Simulation summary

* Ag3CoPd3O8 [C2/m]: r2SCAN+U closest Co–O contact distance 1.92 Å, closest Pd–O contact distance 2.02 Å, closest Ag–O contact distance 2.28 Å
* Sr3In2Al2 [Immm]: r2SCAN first-neighbor distance r(Al–Al) 2.57 Å, closest In–Al contact distance 2.77 Å, closest Sr–Al contact distance 3.44 Å
* Ca2As2O7 [P-1]: r2SCAN closest As–O contact distance 1.66 Å, closest Ca–O contact distance 2.30 Å
* NiPtBi4 [P2_1/c]: r2SCAN+rVV10 closest Ni–Bi contact distance 2.65 Å, closest Pt–Bi contact distance 2.77 Å
* Ca4Hg3Sb [I4/mmm]: r2SCAN closest Ca–Hg contact distance 3.17 Å, closest Ca–Sb contact distance 3.33 Å
* Fr2AgAlF6 [Fm-3m]: r2SCAN closest Al–F contact distance 1.83 Å, closest Ag–F contact distance 2.57 Å, closest Fr–F contact distance 3.14 Å
* Ba2CrN3 [Cmcm]: r2SCAN closest Cr–N contact distance 1.73 Å, closest Ba–N contact distance 2.73 Å
* Ba6RhAg [R-3]: r2SCAN closest Ba–Rh contact distance 3.08 Å, closest Ba–Ag contact distance 3.39 Å
* BaZrSe3 [Pm-3m]: r2SCAN+rVV10 closest Zr–Se contact distance 2.62 Å, closest Ba–Se contact distance 3.70 Å
* La2C2S [C2/c]: r2SCAN first-neighbor distance r(C–C) 1.31 Å, closest La–C contact distance 2.50 Å, closest La–S contact distance 3.02 Å
* KNpVO6 [C2]: r2SCAN closest V–O contact distance 1.70 Å, closest Np–O contact distance 1.78 Å, closest K–O contact distance 2.75 Å
* CaYSi3 [Cmcm]: r2SCAN first-neighbor distance r(Si–Si) 2.29 Å, closest Ca–Si contact distance 2.99 Å, closest Y–Si contact distance 3.09 Å
* K2Ag2ZrS4 [C222]: r2SCAN+rVV10 closest Zr–S contact distance 2.43 Å, closest Ag–S contact distance 2.57 Å, closest K–S contact distance 3.40 Å
* Y3Bi [P4_2/n]: r2SCAN+rVV10 closest Y–Bi contact distance 3.18 Å
* LaCePt2Sb2 [P3m1]: r2SCAN+rVV10 closest Pt–Sb contact distance 2.65 Å, closest Ce–Pt contact distance 3.16 Å, closest La–Pt contact distance 3.22 Å
* Hg2B2F7 [P-1]: r2SCAN+rVV10 closest B–F contact distance 1.35 Å, first-neighbor distance r(Hg–Hg) 2.66 Å
* Nb3ZnC2 [P6_3/mmc]: r2SCAN closest Nb–C contact distance 2.15 Å, closest Nb–Zn contact distance 2.85 Å
* La2YbS4 [I-42d]: r2SCAN closest Yb–S contact distance 2.85 Å, closest La–S contact distance 2.89 Å
* Hf2Mo3Al4 [Fmmm]: r2SCAN first-neighbor distance r(Al–Al) 2.58 Å, first-neighbor distance r(Mo–Mo) 2.59 Å, closest Hf–Al contact distance 3.01 Å
* Tl5LaS4 [C2/m]: r2SCAN+rVV10 closest Tl–S contact distance 2.81 Å, closest La–S contact distance 2.88 Å
* SrNi4Sn12 [Im-3]: r2SCAN closest Ni–Sn contact distance 2.56 Å, closest Sr–Sn contact distance 3.49 Å
* Ti5Pt3 [P-4m2]: r2SCAN first-neighbor distance r(Ti–Ti) 2.45 Å, closest Ti–Pt contact distance 2.53 Å
* La3PdAg [P-1]: r2SCAN first-neighbor distance r(Ag–Ag) 2.87 Å, first-neighbor distance r(Pd–Pd) 2.93 Å, closest La–Pd contact distance 2.96 Å
* Zr3Ni2IrAl3 [P-62m]: r2SCAN closest Ir–Al contact distance 2.54 Å, closest Ni–Al contact distance 2.58 Å, closest Zr–Ni contact distance 2.76 Å